r²SCAN gives Au3Zn2 [Fdd2] an optical reflectivity R at 450 nm of 69 %, an optical reflectivity R at 550 nm of 70 %, an optical reflectivity R at 633 nm of 68 % and an optical reflectivity R at 650 nm of 69 %.

r²SCAN gives MgPt3B [C2] an optical reflectivity R at 450 nm of 51 %, an optical reflectivity R at 550 nm of 53 %, an optical reflectivity R at 633 nm of 58 % and an optical reflectivity R at 650 nm of 58 %.

r²SCAN gives CrNiRh2 [I4/mmm] an optical reflectivity R at 450 nm of 64 %, an optical reflectivity R at 550 nm of 65 %, an optical reflectivity R at 633 nm of 69 % and an optical reflectivity R at 650 nm of 70 %.

r²SCAN predicts that LaMnNiP2 [I-4m2] has an optical reflectivity R at 450 nm of 43 %, an optical reflectivity R at 550 nm of 48 %, an optical reflectivity R at 633 nm of 47 % and an optical reflectivity R at 650 nm of 47 %.

r²SCAN gives Ca8Al [I4/mmm] an optical reflectivity R at 450 nm of 54 %, an optical reflectivity R at 550 nm of 71 %, an optical reflectivity R at 633 nm of 73 % and an optical reflectivity R at 650 nm of 74 %.

r²SCAN predicts that Sc3Au4Zn2 [Amm2] has an optical reflectivity R at 450 nm of 50 %, an optical reflectivity R at 550 nm of 56 %, an optical reflectivity R at 633 nm of 60 % and an optical reflectivity R at 650 nm of 60 %.

r²SCAN predicts that SrGa4Al2 [Immm] has an optical reflectivity R at 450 nm of 62 %, an optical reflectivity R at 550 nm of 65 %, an optical reflectivity R at 633 nm of 63 % and an optical reflectivity R at 650 nm of 62 %.

r²SCAN gives Sr2Pt2In [C2/c] an optical reflectivity R at 450 nm of 49 %, an optical reflectivity R at 550 nm of 53 %, an optical reflectivity R at 633 nm of 55 % and an optical reflectivity R at 650 nm of 55 %.

r²SCAN gives ScMn2Sn2 [I4/mmm] an optical reflectivity R at 450 nm of 45 %, an optical reflectivity R at 550 nm of 48 %, an optical reflectivity R at 633 nm of 50 % and an optical reflectivity R at 650 nm of 51 %.

r²SCAN gives CaAc2Si2 [P4/mbm] an optical reflectivity R at 450 nm of 44 %, an optical reflectivity R at 550 nm of 49 %, an optical reflectivity R at 633 nm of 52 % and an optical reflectivity R at 650 nm of 52 %.

r²SCAN predicts that Pd2Au6Ga [P-1] has an optical reflectivity R at 450 nm of 47 %, an optical reflectivity R at 550 nm of 54 %, an optical reflectivity R at 633 nm of 61 % and an optical reflectivity R at 650 nm of 62 %.

r²SCAN gives Ta6Nb [R-3] an optical reflectivity R at 450 nm of 43 %, an optical reflectivity R at 550 nm of 37 %, an optical reflectivity R at 633 nm of 53 % and an optical reflectivity R at 650 nm of 59 %.

r²SCAN predicts that TmRh3B [Pm-3m] has an optical reflectivity R at 450 nm of 63 %, an optical reflectivity R at 550 nm of 53 %, an optical reflectivity R at 633 nm of 54 % and an optical reflectivity R at 650 nm of 54 %.

r²SCAN predicts that CaLaRh2N2 [P-4m2] has an optical reflectivity R at 450 nm of 51 %, an optical reflectivity R at 550 nm of 52 %, an optical reflectivity R at 633 nm of 53 % and an optical reflectivity R at 650 nm of 54 %.

r²SCAN gives Zr2PTe [P63/mmc] an optical reflectivity R at 450 nm of 36 %, an optical reflectivity R at 550 nm of 40 %, an optical reflectivity R at 633 nm of 41 % and an optical reflectivity R at 650 nm of 43 %.

r²SCAN+rVV10 gives BiGe5Te4 [I4/mmm] an optical reflectivity R at 450 nm of 84 %, an optical reflectivity R at 550 nm of 82 %, an optical reflectivity R at 633 nm of 83 % and an optical reflectivity R at 650 nm of 83 %.